First-principles data

According to PET-OMAD-S (machine-learned potential), IrRu5 (space group Cmmm) (-3% biaxial strain in the (001) plane, other dimensions held) has an energy difference ΔE with respect to the unstrained lattice of 64.83 meV per atom and a mean in-plane stress σ∥ (positive = tensile) of -28.10 GPa.